Computed values

Formula	Symmetry	System	Method	d(C–N) at the defect [angstrom]
β-Si3N4	P63/m	interstitial C, charge -2, C1 symmetry	RPBE at r2SCAN's lattice	1.505